[r2SCAN] tetragonal ScNi₂P₂ in I4/mmm, substrate: Fe(001): epitaxial strain on Fe(001) (best simple match) = 8.4 %, lattice mismatch strain on Fe(001) (best symmetry-preserving match) = 8.4 %, misfit strain for the best simple symmetry-preserving match to Fe(001) = 8.4 %, minimal coincident interface area (MCIA) with Fe(001) at 2% tolerance = 140 Å²